crystal & space group & system & method & remark & result \\
\hline
fluorinated monoclinic HfO2(-111), with 18.3 F per nm² & - & ligand transfer F* + CF3COOH → CF3COO* + HF, which hands CF3COO to a top Hf atom (originally bonded to 5 F and 3 O), 1.31 nm² cell & r²SCAN+rVV10 & the ligand ends on another atom; the starting site has a lower form; the surface is metastable, as it has a lower form & O-Hf separation in the product between the intended bonding partners 4.13 Å \\
3C-SiC & F-43m & In on C's site, charge +1, 2 unpaired electrons, no free-carrier scattering, 1e20 defects/cm³ & PBEsol (partly with r²SCAN force constants) + T-matrix and Boltzmann transport & the same calculation in r2SCAN missed its lab check on dopants that give free carriers; the defect's scattering is probably a little low; leaves out scattering by the defect's spin or reorientation; rough, as its electronic state depends on the k-points & avg. phonon-defect relaxation rate 1/τ_def (f = 2 THz) 8.7 ns⁻¹; avg. phonon-defect relaxation rate 1/τ_def (f = 3 THz) 290 ns⁻¹; avg. phonon-defect relaxation rate 1/τ_def (f = 4 THz) 60 ns⁻¹; avg. phonon-defect relaxation rate 1/τ_def (f = 6 THz) 230 ns⁻¹; avg. phonon-defect relaxation rate 1/τ_def (f = 8 THz) 200 ns⁻¹; avg. phonon-defect relaxation rate 1/τ_def (f = 12 THz) 170 ns⁻¹ \\